RhSbS4 in C2/m by r2SCAN+rVV10 => atomic volume 21 Å3/atom
orthorhombic AgSe3I in Pmna by r2SCAN+rVV10 (remark: without LO-TO splitting) => top zone-centre optical mode 266 cm^-1
RhTeCl in C2/m, electrons by r2SCAN + SOC (remark: The undoped crystal's own electrons and holes change the coefficient by 10 μV/K or more up to 10¹⁹ per cm³ at 900 K, and the second set's often at heavier doping and lower temperature too. Those values hang on the gap, and on giving electrons and holes the same relaxation time. r2SCAN usually makes a gap too narrow. HSE06 gives these bands a gap of 1.63 eV) => thermopower at 600 K for a doping level of 1e+18 cm⁻³ -697 μV/K, thermopower at 600 K for a doping level of 1e+19 cm⁻³ -501 μV/K, thermopower at 600 K for a doping level of 1e+20 cm⁻³ -307 μV/K, thermopower at 600 K for a doping level of 1e+21 cm⁻³ -136 μV/K
monoclinic Sn2TeSe3 in Pm, absolute temperature 600 K by r2SCAN+rVV10 => third-order force as a percentage of the second-order force for classical thermal displacements 26, percent of heat-carrying phonon scattering due to four-phonon processes 9, off-diagonal contribution to lattice thermal conductivity in percent 7
tetragonal CdMgGe2As4 in I-4, electrons by r2SCAN + SOC => maximum power factor per unit relaxation time (PF/τ) for Seebeck magnitudes ≥ 100 μV/K at 300 K 0.99 ×10¹⁰ W/(m K² s)
orthorhombic NbY3O7 in C2221, electrons by r2SCAN + SOC => thermopower at 300 K for a doping level of 1e+18 cm⁻³ -581 μV/K, thermopower at 300 K for a doping level of 1e+19 cm⁻³ -386 μV/K, thermopower at 300 K for a doping level of 1e+20 cm⁻³ -208 μV/K, thermopower at 300 K for a doping level of 1e+21 cm⁻³ -76 μV/K
orthorhombic Pt2NbTa in Cmmm by PBEsol + SOC => phonon energy ħω below which 50% of the resistivity ρ(77 K) arises 15 meV
monoclinic CaHfP2O8 in C2/m by r2SCAN meta-GGA (remark: without LO-TO splitting) => top zone-centre optical mode 1221 cm^-1